According to DFT-r2SCAN, Ca6HgO8 in Fm-3m has a volume of 14.5 Å³/atom.
At the DFT-r2SCAN level, MgNb3O6 in P6322 shows a net magnetic moment of 0.00 μB/atom.